Simulation summary

[HSE06 on r²SCAN geometries] gallium zinc oxide (amorphous, 5 Ga per 1 Zn), Ga atom (bonded to 5 O; 3.55 Å from the defect) at an O vacancy (charge +2; the missing O was bonded to 3 Ga; nearest metals Ga at 1.8 Å, Ga at 2.0 Å, Ga at 2.4 Å, Ga at 3.2 Å and Ga at 3.2 Å) (remark: such values missed their lab check; a learned potential made the glass; the sign means little, as η is near 1): ⁷¹Ga quadrupolar coupling constant C_Q = -16.5 MHz
[LAK on r²SCAN geometries] amorphous In-Ga-Zn oxide (In:Ga:Zn = 3:1:1), Ga atom (bonded to 4 O; 2.91 Å from the defect) at an O vacancy holding one H (charge +1; as H on metal; the missing O was bonded to 3 In and 1 Zn; nearest metals In at 2.1 Å, In at 2.2 Å, Zn at 2.2 Å, In at 2.4 Å and Ga at 2.9 Å) (remark: such values missed their lab check; a learned potential made the glass): ⁷¹Ga quadrupolar coupling constant C_Q = -13.3 MHz
[DFT (r2SCAN)] amorphous In-Ga-Zn oxide (In:Ga:Zn = 2:3:1), Ga atom (bonded to 4 O; 2.95 Å from the defect) at interstitial H (charge -1; as a hydroxyl; nearest metals Ga at 2.3 Å, In at 2.8 Å, In at 2.8 Å, In at 2.9 Å and Ga at 2.9 Å) (remark: such values missed their lab check; a learned potential made the glass; metals trap two of the electrons, and in HSE06 such forms are almost never as stable as charge +1; includes a lasting rearrangement of the glass): ⁷¹Ga quadrupolar coupling constant C_Q = 13.9 MHz, electric field gradient asymmetry parameter = 0.32
[DFT (r2SCAN)] amorphous In-Ga-Zn oxide (In:Ga:Zn = 1:4:1), Ga atom (bonded to 4 O; 3.40 Å from the defect) at an O vacancy holding one H (charge -1; as H on metal; the missing O was bonded to 1 In, 1 Ga and 2 Zn; nearest metals Zn at 1.9 Å, Zn at 2.0 Å, Ga at 2.2 Å, In at 2.2 Å and Ga at 3.4 Å) (remark: such values missed their lab check; a learned potential made the glass; metals trap two of the electrons, and in HSE06 such forms are almost never as stable as charge +1; includes a lasting rearrangement of the glass; the sign means little, as η is near 1): ⁷¹Ga quadrupolar coupling constant C_Q = -7.9 MHz, electric field gradient asymmetry parameter = 0.91
[HSE06 on r²SCAN geometries] non-crystalline In–Ga–Zn oxide with [In]:[Ga]:[Zn] = 2:1:3, Ga atom (bonded to 4 O; 3.19 Å from the defect) at interstitial H (charge -1; as a hydroxyl; nearest metals Zn at 2.1 Å, Zn at 2.3 Å, Zn at 2.4 Å, In at 2.5 Å and In at 2.7 Å) (remark: such values missed their lab check; a learned potential made the glass; the structure isn't a minimum in HSE06; metals trap two of the electrons, and in HSE06 such forms are almost never as stable as charge +1; includes a lasting rearrangement of the glass): ⁷¹Ga quadrupolar coupling constant C_Q = 13.9 MHz
[LAK on r²SCAN geometries] am-Ga2O3, Ga atom (bonded to 5 O; 2.87 Å from the defect) at an O vacancy holding one H (charge +1; as H on metal; the missing O was bonded to 3 Ga; nearest metals Ga at 1.7 Å, Ga at 1.9 Å, Ga at 2.8 Å, Ga at 2.9 Å and Ga at 3.2 Å) (remark: such values missed their lab check; a learned potential made the glass): ⁷¹Ga quadrupolar coupling constant C_Q = -16.8 MHz
[LAK on r²SCAN geometries] amorphous In-Ga oxide (In:Ga = 1:5), Ga atom (bonded to 5 O at 1.82 to 2.25 Å), defect-free, quenched sample 6 (remark: such values missed their lab check; a learned potential made the glass): ⁷¹Ga quadrupolar coupling constant C_Q = 27.2 MHz
[LAK on r²SCAN geometries] non-crystalline In–Ga–Zn oxide with [In]:[Ga]:[Zn] = 3:2:1, Ga atom (with a share of the trapped electrons; neighbours O at 1.83, 1.88 and 1.95 Å; nearest metal In at 2.63 Å; 2.48 Å from the defect) at an O vacancy (charge 0; the missing O was bonded to 1 In, 1 Ga and 1 Zn; nearest metals Zn at 2.1 Å, In at 2.3 Å, Ga at 2.5 Å, Ga at 2.6 Å and Zn at 3.2 Å) (remark: such values missed their lab check; a learned potential made the glass; the sign means little, as η is near 1): ⁷¹Ga quadrupolar coupling constant C_Q = 14.7 MHz, electric field gradient asymmetry parameter = 0.94
[DFT (r2SCAN)] non-crystalline In–Ga–Zn oxide with [In]:[Ga]:[Zn] = 1:3:2, Ga atom (bonded to 4 O; 3.91 Å from the defect) at interstitial H (charge +1; as a hydroxyl; nearest metals Zn at 2.2 Å, Zn at 2.4 Å, In at 2.6 Å, Zn at 2.6 Å and Ga at 2.9 Å) (remark: such values missed their lab check; a learned potential made the glass): ⁷¹Ga quadrupolar coupling constant C_Q = -28.0 MHz, electric field gradient asymmetry parameter = 0.31
[HSE06 on r²SCAN geometries] amorphous InGaZnO4 of low density (5.24 g/cm³), Ga atom (bonded to 4 O; 3.49 Å from the defect) at an O vacancy holding two H (charge 0; as two H on metals; the missing O was bonded to 1 In, 1 Ga and 1 Zn; nearest metals Ga at 1.7 Å, Zn at 2.0 Å, In at 2.6 Å, Zn at 3.0 Å and In at 3.6 Å) (remark: such values missed their lab check; a learned potential made the glass; includes a lasting rearrangement of the glass): ⁷¹Ga quadrupolar coupling constant C_Q = 6.9 MHz
[DFT (r2SCAN)] amorphous In-Ga-Zn oxide (In:Ga:Zn = 1:2:1), Ga atom (neighbours O at 1.84, 1.85 and 1.91 Å; H at 1.64 Å; nearest metal Zn at 2.71 Å; 1.64 Å from the defect) at an O vacancy holding one H (charge +1; as H on metal; the missing O was bonded to 2 In and 1 Ga; nearest metals Ga at 1.9 Å, In at 2.3 Å, In at 2.3 Å, Zn at 3.0 Å and In at 3.7 Å) (remark: such values missed their lab check; a learned potential made the glass): ⁷¹Ga quadrupolar coupling constant C_Q = 15.8 MHz, electric field gradient asymmetry parameter = 0.54
[HSE06 on r²SCAN geometries] indium gallium oxide (amorphous, 1 In per 2 Ga), Ga atom (bonded to 4 O; 3.87 Å from the defect) at an O vacancy holding one H (charge +1; as H on metal; the missing O was bonded to 3 Ga; nearest metals Ga at 1.7 Å, Ga at 1.9 Å, Ga at 2.2 Å, In at 3.2 Å and Ga at 3.7 Å) (remark: such values missed their lab check; a learned potential made the glass; includes a lasting rearrangement of the glass): ⁷¹Ga quadrupolar coupling constant C_Q = -17.6 MHz
[DFT (r2SCAN)] gallium zinc oxide (amorphous, 1 Ga per 1 Zn), Ga atom (bonded to 5 O; to 4 O without the defect; 3.56 Å from the defect) at interstitial H (charge -1; as H on metal; nearest metals Zn at 1.6 Å, Zn at 1.7 Å, Ga at 2.8 Å, Ga at 3.3 Å and Zn at 3.4 Å) (remark: such values missed their lab check; a learned potential made the glass; usually not the lowest form at this charge; includes a lasting rearrangement of the glass): ⁷¹Ga quadrupolar coupling constant C_Q = -10.1 MHz, electric field gradient asymmetry parameter = 0.89
[LAK on r²SCAN geometries] non-crystalline In–Ga–Zn oxide with [In]:[Ga]:[Zn] = 1:3:6, Ga atom (bonded to 4 O; 3.82 Å from the defect) at interstitial H (charge -1; as H on metal; nearest metals Zn at 1.6 Å, Zn at 1.8 Å, Zn at 2.6 Å, Ga at 2.9 Å and Ga at 3.4 Å) (remark: such values missed their lab check; a learned potential made the glass; usually not the lowest form at this charge; includes a lasting rearrangement of the glass): ⁷¹Ga quadrupolar coupling constant C_Q = -21.4 MHz
[LAK on r²SCAN geometries] amorphous In-Ga-Zn oxide (In:Ga:Zn = 1:1:2), Ga atom (with a share of the trapped electrons; neighbours O at 1.84, 1.89 and 1.93 Å; nearest metal Ga at 2.44 Å; 1.74 Å from the defect) at an O vacancy holding one H (charge -1; as H on metal; the missing O was bonded to 2 Ga and 1 Zn; nearest metals Ga at 1.5 Å, Ga at 1.7 Å, Zn at 2.1 Å, Zn at 3.2 Å and Zn at 3.4 Å) (remark: such values missed their lab check; a learned potential made the glass; metals trap two of the electrons, and in HSE06 such forms are almost never as stable as charge +1; the sign means little, as η is near 1): ⁷¹Ga quadrupolar coupling constant C_Q = 15.7 MHz, electric field gradient asymmetry parameter = 0.95
[LAK on r²SCAN geometries] amorphous Ga-Zn oxide (Ga:Zn = 2:1), Ga atom (bonded to 5 O; 3.88 Å from the defect) at an O vacancy holding one H (charge +1; as H on metal; the missing O was bonded to 2 Ga and 1 Zn; nearest metals Ga at 1.7 Å, Zn at 1.8 Å, Ga at 3.0 Å, Zn at 3.3 Å and Ga at 3.5 Å) (remark: such values missed their lab check; a learned potential made the glass): ⁷¹Ga quadrupolar coupling constant C_Q = -8.4 MHz